DFT results

crystal & functional & reaction enthalpy at 298 K [kJ/mol] \\
\hline
the gas-phase protolysis BCl2NH2 + NH3 → BCl(NH2)2 + HCl & PW6B95-D3(BJ)//ωB97X-D3(BJ) & -15.4 \\